DFT results

[SevenNet-l3i5 (machine-learned potential)] Tl4F3Br (space group Pmmm): formation energy = -1.5 eV atom⁻¹
[r2SCAN meta-GGA] Cr1 F6 Pt1 (space group P-1, #2), spins ferromagnetic (remark: doubtful: it includes the strain energy of another functional's geometry): formation energy = -2.2 eV atom⁻¹
[DFT (PBEsol)] Bi1 Na1 O6 Ta2 (space group Fm-3m, #225): formation energy = -2.3 eV atom⁻¹
[r2SCAN meta-GGA] Ba2AgIn7 (space group P-4m2): formation energy = -0.5 eV atom⁻¹
[WC] Mg1 Sn1 Te2 (space group P4/nmm, #129) (remark: doubtful: it includes the strain energy of another functional's geometry): formation energy = -0.5 eV atom⁻¹
[r2SCAN meta-GGA] Ba3 Co1 La6 Ni2 (space group P-31m, #162): formation energy = -0.1 eV atom⁻¹
[r²SCAN+D3(BJ)] ordered Ti0.5Zr0.5Se1.75Te0.25 (space group Pm, #6): formation energy = -1.4 eV atom⁻¹
[DFT (PBEsol)] ordered Zn0.25Hg0.75S0.5Se0.5 (space group Fmm2, #42): formation energy = -0.3 eV atom⁻¹